{"formula": "amorphous InGaZnO₄ cooled from the melt at 3 K/ps", "case": "Zn atom (bonded to 5 O at 1.94 to 2.39 Å), defect-free, quenched sample 1", "xc": "r2SCAN with semicore states", "remark": "such values missed their lab check; a learned potential made the glass", "quadrupole coupling C_Q of ⁶⁷Zn [MHz]": -20.3}